Nb3MoRu2 (space group Cmmm), +0.75% biaxial strain in the (001) plane
functional: SOGGA
V/N: 15.7 Å3/atom

V2Co (space group #140)
functional: PET-OMat-S (machine-learned potential)
V/N: 12.7 Å3/atom

NbRuPtAl (space group #119)
functional: PBEsol
V/N: 14.9 Å3/atom

Ca2CuGa (space group #225)
functional: WC
V/N: 22.5 Å3/atom

Ga2AlSb3 (space group F222)
functional: AM05
V/N: 23.3 Å3/atom

VNb2C2 (space group #71)
functional: MACE-MPA-0 (machine-learned potential)
V/N: 12.2 Å3/atom

BaRhSi3 (space group #107)
functional: SevenNet-0 (machine-learned potential)
V/N: 19.7 Å3/atom

ordered Hf0.5Ti0.5SiO4 (space group #21)
functional: r2SCAN+D3(BJ)-ATM
V/N: 10.6 Å3/atom

Na3PO4 (space group #121)
functional: r2SCAN
V/N: 13.5 Å3/atom

HgMg2S3 (space group Cm)
functional: MACE-MPA-0 (machine-learned potential)
V/N: 24.5 Å3/atom

Sc2InYN4 (space group #65)
functional: PET-OMAD-S (machine-learned potential)
V/N: 12.3 Å3/atom

MgCd2ZnSe4 (space group Pm), at 2 GPa
functional: PBEsol
V/N: 25.2 Å3/atom